We ran r2SCAN on Co₂HfAl [Fm3̄m] and found that its ΔH_f is -0.55 eV/atom. We ran PBE on CrNbN2 [P-6m2] and found that its net magnetization is 0.00 μ_B/atom. When elpasolite Cs₂NaLaI₆ is calculated with r2SCAN+rVV10, the theoretical electronic band gap is 3.66 eV. We ran r2SCAN+rVV10 on Ba₃Mg₃Sb₄ [I4̄3d] and found that its cell volume per atom is 31.9 Å³ per atom. When Mn3Cu3SiAs2 [P-62m] (transition: Néel) is calculated with PBE linear response, the Curie-Weiss temperature from linear response is -948 K. We ran PBE on Gd2Si2B3 [Immm] and found that its net magnetization is 2.01 μ_B/atom. When CsLuBiF7 [Cmcm] is calculated with HSE06 (remark: without LO-TO splitting), the highest-frequency Γ mode without LO–TO splitting is 515 cm⁻¹. We ran r2SCAN on Li₂CoNi₃Ge₂ [P4̄m2] and found that its cell volume per atom is 11.1 Å³ per atom. When NaLiSnTe₂ [P4/nmm] (start: r²SCAN) is calculated with GW (G0W0@r2SCAN), the theoretical electronic band gap is 1.15 eV. When Na2FeInO4 [P2/m] is calculated with r2SCAN, the net magnetization is 0.00 μ_B/atom. When HCl₃O₅ [P1] is calculated with r2SCAN+D4, the cell volume per atom is 17.7 Å³ per atom. When thorium monotelluride [Pnma] is calculated with PBE, the theoretical density is 9.51 g/cm3, the decomposition energy ΔE_d (compound minus competing phases) is 71 meV per atom, the crystal binding energy relative to isolated atoms is 5.37 eV/atom and the density of states at the Fermi energy is 0.83 per eV per atom. When ThTe (CsCl type, Pm-3m) is measured, the density is 10.61 g/cm³ (X-ray density). When Cs2NiSb2 [Cmcm] is calculated with HSE06, the theoretical E_g^dir is 1.53 eV. We ran r2SCAN+rVV10 on palladous chloride [P4₂/mnm] and found that its theoretical density is 4.00 g/cm3 and its crystal binding energy relative to isolated atoms is 3.01 eV/atom. In experiments on PdCl2 (phase not stated), the density is 4 g/cm³ (291 K) and the cohesive energy is 2.83 eV per atom (heats of formation). When orthorhombic Sb2Se3 [Pnma] (gap: HSE06, wavelength: 589, thickness: 500) is calculated with an independent-particle absorption spectrum (r2SCAN+rVV10, shifted to HSE06's gap), the theoretical absorption onset relative to the band gap is 0.10 eV, the spread in the absorption edge across light polarizations is 0.21 eV, the α at λ = 589 nm is 26.11 per μm, the theoretical maximum solar cell efficiency for a film 500 nm thick is 29.7 %, the index of refraction at 589 nm is 5.35 and the birefringence at a wavelength of 589 nm is 1.697. In the lab, Sb2Se3 (Pnma) shows a refractive index of 4.05 (at 1550 nm, crystalline state, ellipsometry). When niobium(IV) bromide [C2/m] is calculated with HSE06, the theoretical E_g^dir is 1.80 eV. When Ba₂NiPoO₆ [Fm3̄m] is calculated with r2SCAN+U, the largest atomic magnetic moment is 1.65 μB, the volume magnetization μ_0M is 0.00 T and the energy of the lowest non-ferromagnetic order relative to the ferromagnetic state is -78 meV per magnetic atom. When LuCoO3 [Pnma] is calculated with r2SCAN+U+rVV10 (remark: the magnetic order is undecided), the largest atomic magnetic moment is 1.89 μB, the volume magnetization μ_0M is 0.00 T and the energy of the lowest non-ferromagnetic order relative to the ferromagnetic state is -2 meV per magnetic atom. When Ti₅Be₂B₄ [Imm2] (compare: mixture) is calculated with BEEF-vdW, the BEEF-vdW formation energy is -0.629 eV/atom, the BEEF-vdW ensemble spread in E_form is 0.065 eV/atom, the ensemble spread of the energy of decomposition into competing phases is 10 meV per atom and the ensemble probability of stability against decomposition into its competing phases is 0.0 %. When ReOCl2 [C2/m] is calculated with r2SCAN+rVV10, the B_0 is 55 GPa. When FeScSbO₆ [P312] is calculated with PBE, the largest atomic magnetic moment is 1.54 μB, the volume magnetization μ_0M is 0.23 T, the absolute spin polarisation at the Fermi level is 100 % and the energy of the lowest non-ferromagnetic order relative to the ferromagnetic state is 2.2 meV per magnetic atom. When DyPo2 [Cmcm] is calculated with r2SCAN, the Dy d partial density of states at the Fermi level is 0.12 per eV per Dy atom. When U₂Au₂Bi [I4/mmm] is calculated with PBE, the largest atomic magnetic moment is 0.84 μB, the volume magnetization μ_0M is 0.21 T, the absolute spin polarisation at the Fermi level is 67 % and the energy of the lowest non-ferromagnetic order relative to the ferromagnetic state is 8 meV per magnetic atom. We ran r2SCAN+rVV10 on NaZrO(AsO₄) [C2/c] and found that its net magnetization is 0.00 μ_B/atom.